Sr$_2$SCl$_2$ (R-3m) by rev-vdW-DF2 (remark: doubtful) => lattice thermal conductivity along the c axis at 300 K 0.977 W/(m K)
CaAgCuSi$_2$ (I-4m2), at p = 4.5 GPa by r²SCAN => change in volume -4.377 %